First-principles data

[DFT (r2SCAN)] rhombohedral U₄ZrC₃ [R-3m]: formation energy = -0.44 eV/atom